Calculated properties

compound	symmetry	theory	E<sub>f</sub> [eV per atom]
GaAlAsBi	Pmm2	DFT (PBE)	-0.1